Calculated properties

formula  symmetry  system  theory  remark  result
gaseous Cu(hfac)2(thf)  -  hfac: hexafluoroacetylacetonato, thf: tetrahydrofuran  ωB97M-V//PBE0-D3(BJ)  -  multiplicity (2S + 1) of the ground state 2
pristine Ru(0001) slab  -  band of the antisymmetric C-H stretch of CH3 bonded to C (2 modes per cell) at the reacting site before the step Et* + H* → C2H6 (earlier: C2H6 dissociates at a bond to H), slab model with a cell area of 1.0 nm²  DFT (PBEsol)  such values missed their lab check in r2SCAN+rVV10  mean harmonic wavenumber weighted by IR intensity 3017 cm⁻¹
hydroxylated α-cristobalite SiO2(101) (4.9 OH/nm², single silanols)  -  etch step (*O)3Si(CH3) + HCl(g) → (*O)3SiCl + CH4(g) (HCl replacing CH3), lateral cell size: 1.63 nm²  HSE06-D3(BJ)//r2SCAN+rVV10 with a CCSD(T) cluster correction  not checked against measurements  pre-reaction adsorption energy (negative = favorable) -0.39 eV; reaction energy from separated reactants to separated products -0.85 eV; ΔE (separated reactants → adsorbed products) -1.00 eV; desorption energy of the gas-phase product 0.15 eV
isolated system of one neutral niobium atom and one neutral cadmium atom  -  lowest state found, E(AB) − E(A) − E(B)  scalar-relativistic CCSD(T)  not checked against measurements  potential energy of interaction with the atoms 0.45 Å apart 3879.2 eV; potential energy of interaction with the atoms 0.5 Å apart 2849.2 eV; potential energy of interaction with the atoms 0.6 Å apart 1640.1 eV; potential energy of interaction with the atoms 0.7 Å apart 972.1 eV; potential energy of interaction with the atoms 0.8 Å apart 572.8 eV; potential energy of interaction with the atoms 0.9 Å apart 346.0 eV
a-InGaZnO_x (In:Ga:Zn = 2:1:1)  -  -  hybrid DFT (HSE06)  a learned potential made the glass  valence band maximum (VBM) composition, In part 3 %; valence band maximum (VBM) composition, Ga part 1 %; valence band maximum (VBM) composition, Zn part 9 %; valence band maximum (VBM) composition, O part 88 %
interstitial H near the interface of SiO2 on Si(001) (model 2)  -  0.1 Å into the Si from interface 2, bonded to 2 Si at charge +1, bonded to 1 Si at charge -1  HISS  one site in one model; includes a wider rearrangement of the stack; the same calculation in HSE06 missed its lab check  energy of the +1/0 charge transition level above the valence-band maximum of silicon 1.09 eV
bixbyite In2O3  Ia-3  Al on In's site next to N on O's site, in its lowest form at each charge  DD-r2SCAN  not checked against measurements  relaxation volume of the defect with charge +1, electron chemical potential at the VBM -8.5 Å^3; trace of the relaxation volume tensor for q = +1, EF at the CBM -2.8 Å^3; minimum dE_f/dε over defect orientations for biaxial tensile strain in the (001) plane, q = +1, EF at the VBM 45 meV/%; (dE_f/dε_∥)_max over orientations, (001) biaxial strain, tension positive, q = +1, EF = E_VBM 179 meV/%; strain derivative of the defect formation energy for uniaxial stress along [110] (tensile strain positive), charge state +1, EF at the VBM, minimum over defect orientations -4 meV/%; formation energy change per unit tensile strain under [110] uniaxial stress, highest value over orientations, q = +1, EF at the valence band maximum 102 meV/%
interstitial H near the interface of pseudomorphic Si0.75Ge0.25 on Si(001)  -  4.1 Å into the Si from interface 1, bonded to 2 Si at charge +1, bonded to 1 Si at charge -1  HISS  one site in one model; shallow levels aren't counted; its depth differs with its charge  preferred charge state in the p-type limit (Fermi level at the Si0.75Ge0.25 VBM) 1 e; equilibrium charge state with EF at the conduction band edge of Si0.75Ge0.25 -1 e
amorphous InGaZnO4 bearing 6.9 OH groups per square nanometer  -  Cl atom (bonded to Ta, and to Zn of the surface) of intact adsorbed TaCl5, adsorbate coverage of 0.86 per nm²  r2SCAN ΔSCF on r2SCAN+rVV10 geometries  not checked against measurements; one small patch, and a learned potential made the glass; the surface is metastable, as it has a lower form; at best metastable, as a reacted form is lower; a bond of the surface opens  Cl 2p3/2 CLS (ref. Cl bonded to Ta in TaCl5 gas, heavy-neighbour distance 2.32 Å) -1.84 eV; initial-state part of the Cl 2p3/2 shift (relative to Cl bonded to Ta in gaseous TaCl5, 2.32 Å from its heavy neighbour) -0.85 eV; final-state (screening) part of the Cl 2p3/2 shift (relative to Cl bonded to Ta in gaseous TaCl5, 2.32 Å from its heavy neighbour) -0.99 eV
chlorinated monoclinic HfO2(-111), with 9.2 Cl per nm²  -  reaction Hf(CH3)3* + Cl* + CH4(g) → Hf(CH3)4* + HCl(g) at a top Hf atom (originally bonded to 4 O and 3 Cl), 1.31 nm² cell  HSE06-D3(BJ)//r2SCAN+rVV10  not checked against measurements; includes the strain of a crowded layer; may include a rearrangement of the surface  reaction energy of the ligand's uptake 2.49 eV
C in place of one Ni atom 4.0 Å below the Ni/Si-terminated NiSi(111) surface  -  axes b < a < c, C relaxes off the site  BEEF-vdW on rescaled rev-vdW-DF2 geometries  the same calculation in rev-vdW-DF2 missed its lab check on pure metals  substitutional defect formation energy E_f (μ_C from gas-phase CH4 minus 2 H2, μ_Ni from the ferromagnetic elemental solid) 4.15 eV
reaction Pt(CH3)2(Cp)* → Pt(CH3)2* + (Cp)* on Si-terminated PtSi(011) (axes b < a < c)  -  -  harmonic transition-state theory on rev-vdW-DF2  this method missed its lab check on barriers; the barrier may be far too high, as the path may not begin at the reactant's lowest pose  log10 of the rate constant of the forward reaction in s⁻¹ at 200 °C 10.5; log10 of the rate constant of the forward reaction in s⁻¹ at 300 °C 11.1; log10 of the rate constant of the forward reaction in s⁻¹ at 400 °C 11.5